[RPBE on r2SCAN geometries] ScAl (Pm-3m), substitutional Ca on the Al site (Ca_Al), chemical-potential range limited by precipitation of the pure elements or by vacancies forming spontaneously, without other compounds as competing phases (remark: not checked against measurements): Ca impurity formation energy in the Sc-rich limit, referenced to bulk Ca = 1.19 eV, Ca impurity formation energy in the Al-rich limit, referenced to bulk Ca = 2.06 eV
[HSEsol] alpha-aluminium oxide, Si-Mg pair (Si_Al–Mg_Al), lowest-energy configuration for each charge state (remark: the pair may not be bound; not checked against measurements): lowest principal value of the elastic dipole tensor for q = -2, E_F = E_VBM (positive = expansive) = 6.9 eV, intermediate principal component of the defect elastic dipole in charge state -2, Fermi energy at the valence-band maximum, positive for a defect that expands the host = 29.4 eV, largest principal value of the elastic dipole tensor in charge state -2 with the Fermi level at the VBM (positive for lattice expansion) = 31.8 eV
[DFT-r2SCAN] wurtzite GaN (P63mc), In on Ga's site next to interstitial H, charge -1 (remark: such values missed their lab check): initial-state ΔE_B(N 1s) w.r.t. perfect crystal (avg. of 2 atoms at r = 2.1 Å from defect center, lower-valued of 2 site types at this r) = -0.96 eV, N 1s BE shift vs. defect-free bulk in the initial-state approximation (single atom 2.1 Å from the defect centre, higher-valued of 2 environments at this distance) = -0.70 eV, N 1s binding energy shift from the defect-free crystal in the initial-state approximation, for one atom 3.0 Å from the defect centre (lower value of 2 site types at this distance) = -0.76 eV, initial-state ΔE_B(N 1s) w.r.t. perfect crystal (avg. of 2 atoms at r = 3.0 Å from defect center, higher-valued of 2 site types at this r) = -0.53 eV, initial-state N 1s core-level binding energy shift relative to the pristine crystal for an atom 3.1 Å from the defect center = -0.49 eV
[r2SCAN molecular dynamics] fluorinated m-HfO2(-111) holding 18.3 F/nm², after 4.6/nm² exchanges of O for 2 F, one impact of a neutral 25 eV Ar atom, normal incidence, impact line 0.85 Å from a F atom 2.1 Å below the top and 1.61 Å from a Hf atom 2.9 Å below the top, slab at 0 K, at peak force on the projectile (remark: one trajectory, not a mean): force acting on the projectile = 21.6 eV/Å, instantaneous distance of the projectile from the nearest fluorine atom = 1.67 angstrom, projectile depth below the topmost host atom (negative if above) = 1.04 angstrom
[DFT-HSE06] O vacancy near the interface of SiO2 on Si3N4 (model 2), within a-SiO2, 5.4 Å beyond interface 1, first shell of 2 Si (remark: one site in one model; the carrier is trapped on other atoms nearby; its rebonding leaves an atom further out short of a bond; this method missed its lab check): U_eff = E(q+1) + E(q−1) − 2E(q) at q = +1 = -1.00 eV
[DFT-r2SCAN] MoSi2 (I4/mmm), Cl trapped at a vacancy of Si, Cl next to 5 Mo and 9 Si, including the vacancy's formation, Cl taken from HCl with release of H2, removed Si referred to the pure element (remark: not checked against measurements; vacancy energies converge slowly with the cell's size in this crystal): E_sol (no ZPE) = 4.68 eV, E_sol (with ZPE) = 4.67 eV
[LDA on r2SCAN+rVV10 geometries] capacitor stack at 0 V (film: wurtzite Zn0.67Mg0.33O (0001), both electrodes: B-terminated TiB2 (0001)), t = 8 cation layers, ordered zigzag chains of minority cations, TiB2 (AlB2 type) strained to film, monodomain, abrupt interfaces (remark: the same calculation in HSE06 missed its lab check; the electrode is strained by up to 7.3%; an electrode reconstructed; carriers spilled into the film in r2SCAN+rVV10, so barriers and fields reflect a pinned band edge, not the interface): conduction-band offset from the electrode Fermi level (P away from the interface) = -1.15 eV, φ_Bn at the interface where P points from the film into the electrode = 0.92 eV, Φ_p (P pointing away from the interface) = 2.77 eV, hole barrier Φ_h at the interface with positive bound polarization charge = 0.70 eV
[transition-state theory on RPBE//r2SCAN+rVV10] clean (001) surface of GaAs in the c(4×4)α reconstruction, reaction Sb(CH3)3(g) → Sb(CH3)2* + CH3* (dissociative adsorption; Sb(CH3)2 goes to the Ga atom and CH3 to the As atom) at the two atoms of one dimer (bare Ga and bare As), for the centre dimer of a block in a cell of 1.28 nm² (remark: r2SCAN+rVV10 missed its lab check on barriers; a lower path may exist): log10 of the number of barrier crossings per second per free site from the gas at 1 Torr, 400 °C = -10.3, log10 of the number of barrier crossings per second per free site from the gas at 1 Torr, 550 °C = -7.7, log10 of the number of barrier crossings per second per free site from the gas at 1 Torr, 700 °C = -5.9, base-10 logarithm of the rate constant (s⁻¹) at 400 °C, with the adsorbed state as the initial state = -0.2, base-10 logarithm of the rate constant (s⁻¹) at 550 °C, with the adsorbed state as the initial state = 2.7, base-10 logarithm of the rate constant (s⁻¹) at 700 °C, with the adsorbed state as the initial state = 4.7
[rev-vdW-DF2] CHC(C)NH adsorbate on the Co/Si-terminated CoSi2(110) facet (remark: this method missed its lab check): formation energy taking CH4(g), NH3(g) and H2(g) as reference states = 3.65 eV
[RPBE] In diffusion along the (11-21)[1-100] symmetric tilt grain boundary in hcp Ru (remark: the same calculation in r2SCAN missed its lab check): E_a along [1-100], with any defect formation energy included = 2.97 eV, E_a along [11-2-6], with any defect formation energy included = 2.99 eV, minimum activation energy over directions, referenced to bulk diffusion = -1.46 eV, Q_gb − Q_v + E_seg (minimum over directions, E_seg < 0 for segregation) = -1.97 eV
[HSE06 ΔSCF on r2SCAN+rVV10 geometries] surface-hydroxylated m-ZrO2(-111) (4.5 OH_br/nm²), surface Zr atom (bonded to 6 O, and to N of the adsorbate; 1.2 Å below the adsorbate-free surface's top heavy atom) beside the adsorbed product of the step O-H* + SiH(NMe2)3 → O-SiH(NMe2)2* + HNMe2, surface concentration Γ = 0.75 nm⁻² (remark: its lab check passed, but had no case like this; its calibration, in a metal, may not carry over; the product may have lower forms; less sure for a transition metal in a compound): Zr 3d5/2 binding energy (referenced to the vacuum level of the adsorbate-free surface, calibrated to one measured line) = 186.44 eV
[r2SCAN with HSE06 band edges] rhombohedral BaTiO3 (R3m), Mn on Ba's site (remark: a further charge may be stable; this method missed its lab check): maximum stable charge state, q_max = 4 e
[DFT-PBEsol] alpha-cristobalite SiO2 (101) surface carrying 4.9 × 10¹⁴ single silanols/cm², band of the C-C stretch of CH bonded to two C and Hf (mixed with the bend of CH bonded to two C and Hf; the 2nd highest in wavenumber of 3 such; 6 modes per cell) at the reacting site after the step O-H* + Hf(MeCp)2Me(OMe) → O-Hf(MeCp)2Me* + MeOH, 1.6 nm² supercell (remark: such values missed their lab check in r2SCAN+rVV10; the product may have lower forms): intensity-weighted mean harmonic frequency = 1389 cm-1
[HSE06 on r2SCAN geometries] amorphous InGaZnO_x (In/Ga/Zn molar ratio 1/1/4), O atom (bonded to 2 In and 2 Zn at 1.96 to 2.19 Å), pristine structure from quench run 5 (remark: such values missed their lab check; a learned potential made the glass): ¹⁷O quadrupolar coupling constant C_Q = -1.94 MHz
[r2SCAN on r2SCAN+rVV10 geometries] adsorbate-free Ir (111) facet, reacted Co(CO)3(NO) (split into C2CoNO3 (on Ir) and CO (on Ir)), surface concentration Γ = 0.98 nm⁻² (remark: other products may be lower): post-adsorption work function φ = 5.85 eV
[ωB97M-V/SMD//B3LYP-D4] the first intermediate in the aqueous cleavage of the Si-O bond of Si(OH)3-OHf(OH)3 (a cluster model of a silicate of Hf) by H3PO4, 3 further explicit waters, etchant at 1 mol/L, associative path; at this point: adduct: Si-O WBO (bond to leaving group) = 0.77, intrinsic atomic orbital (IAO) charge on the Si center = 1.87 e, IAO charge on the leaving O = -0.97 e
[ωB97M-V/C-PCM//B3LYP-D4] Si–Cl bond cleavage by F⁻ in Si(SiH3)3–Cl (a cluster model of halogen-etched silicon) in aqueous solution, 3 additional explicit H₂O, etchant at 1 mol L⁻¹, associative reaction path (remark: this method missed its lab check; no saddle was found, so a constrained structure stands in for it): Gibbs free energy change ΔG on going from the separated reactants to the second TS (Si–Cl scission) at 25 °C = -31.9 kJ mol⁻¹
[DFT-HSE06] Al_W+V_S defect complex in free-standing 2H-WS2 single layer (remark: not checked against measurements): complex binding energy (positive means attraction) for neutral defects = 1.22 eV
[r2SCAN + harmonic transition-state theory] regular O atom near the interface of amorphous SiO2 on β-Ga2O3(-201), 0.4 Å into the amorphous SiO2 from interface 1, total charge +1, reaction: O-H → H on another O, sought towards the channel's middle (remark: one path at one site in one model; the reactants have a lower arrangement; only H's modes are counted, with one too many at the saddle; no tunnelling; not checked against measurements): forward-rate isotope ratio, H over D, at T = 125 °C = 2.1, forward-rate isotope ratio, H over D, at T = 400 °C = 1.5
[RPBE on r2SCAN geometries] WSi2 (I4/mmm), Rh migration by the vacancy mechanism, on W's site, paired with a vacancy of W (remark: the same calculation in r2SCAN missed its lab check; may not be converged with the cell's size; an upper bound): Q at fixed vacancy concentration = 6.08 eV
[rev-vdW-DF2] Al(CH3)2 adsorbed on Al/Ni-terminated NiAl(110) precovered with 3.0 Me-amd per nm², 1.64 nm² cell, Me-amd: N,N'-dimethylacetamidinate: nearest surface Ni distance from adsorbate Al = 2.42 angstrom, shortest Al-Al bond length at the adsorbate/surface interface = 2.92 angstrom, r_max(Al–C), adsorbate-internal bonds = 2.02 angstrom, r_max(C–H), adsorbate-internal bonds = 1.11 angstrom
[DFT-HSE06] cubic diamond (carbon), Li on a lattice site (Li_C), charge 0, spin 3/2, about C3v symmetry, nucleus: Li with 4 C at 1.74 to 1.78 Å, part of the defect, 1.74 Å from the atom with the most spin: atomic d spin population ρ_d (PAW sphere) = 0.002 electrons
[DFT-HSE06] 4H-silicon carbide, Si-F pair (Si_C–F_C), lowest-energy configuration for each charge state (remark: not checked against measurements): relaxation volume in charge state 0 = 20.2 Å^3, rate of change of formation energy with (001) in-plane biaxial tensile strain at charge 0 = -305 meV/%, strain sensitivity of the defect formation energy under [100] uniaxial tensile stress, signed minimum over orientations (q = 0) = -202 meV/%, strain sensitivity of the defect formation energy under [100] uniaxial tensile stress, signed maximum over orientations (q = 0) = 15 meV/%
[r2SCAN+rVV10 with HSE06 band edges] Mg3CdTe4 (P-43m), interstitial Ta (Ta_i), atomically ordered alloy, each species in equilibrium with its pure elemental phase (remark: a lower state may be missing; not checked against measurements): formation energy for E_F in the middle of the band gap = 3.72 eV, most stable charge state with the Fermi level at midgap = 2 e